Simulation summary

single F-for-O substitution in an amorphous oxide with cation composition In:Ga:Zn = 10:1:1, O site originally coordinated by four In atoms at 2.11, 2.18, 2.20 and 2.44 Å
functional: HSE06
remark: a learned potential made the glass; not checked against measurements; one site in one model
reaction energy Er for occupying the vacant O site from ½F2 (charge state going from 0 to +1, electron chemical potential at the CBM, negative if downhill): -4.92 eV
reaction energy Er for occupying the vacant O site from ½F2 (charge state going from +2 to +1, electron chemical potential at the CBM, negative if downhill): -4.31 eV

SiH2(NHtBu)2 adsorbed on hydroxylated α-Al2O3(0001), with 15.3 bridging OH per nm², molecular adsorption, coverage 0.73 nm⁻²
functional: r²SCAN+rVV10
adsorbate charge state from Bader charge analysis (net charge, electron gain negative): 0.02 e
vacuum level shift upon adsorption: 0.04 eV

(101) face of alpha-cristobalite SiO2 with 2.4 O-bound trimethylsilyl groups and 2.4 OH groups per square nanometre, O atom (in O4Ru; bonded to Ru; accepting an H bond from O; one of 2 alike) of reacted RuO4 (turned into CH3O4Ru (with CH3 from the slab, on Si)), adsorbed at an areal density of 0.61/nm²
functional: r²SCAN ΔSCF on r²SCAN+rVV10 geometries
remark: its lab check passed, but had no case like this; one of several forms of this termination; other products may be lower; less sure, as electrons probably drifted into a level that the hole pulls down
BE(O 1s) relative to E_vac of the surface prior to adsorption (single-line experimental calibration): 536.83 eV
oxygen 1s core-electron binding energy shift (ΔCEBE) from the same level in the substrate: -0.44 eV
final-state term of ΔEB(O 1s) relative to the substrate peak: -2.07 eV

amorphous Ga2O3, O atom (bonded to 4 Ga; 3.82 Å from the defect) at an O vacancy (charge 0; the missing O was bonded to 2 Ga; nearest metals Ga at 1.3 Å, Ga at 1.6 Å, Ga at 3.0 Å, Ga at 3.5 Å and Ga at 3.7 Å)
functional: LAK on r²SCAN geometries
remark: such values missed their lab check; a learned potential made the glass; includes a lasting rearrangement of the glass
C_Q (e²qQ/h) of ¹⁷O: -3.25 MHz